Simulation summary

NbPt [Pmma]
functional: SG4
lowest optical phonon at the zone centre (negative if imaginary): 92.95 cm⁻¹

TaIr [I41/amd]
functional: DFT-PBEsol
lowest optical phonon at the zone centre (negative if imaginary): 110.3 cm⁻¹
resistivity from phonons at 300 K (in the basal plane): 24.61 μΩ cm
resistivity from phonons at 300 K (along c): 26.42 μΩ cm
electron-phonon coupling constant λ: 0.637
electrons' mean free path at 300 K: 5.027 nm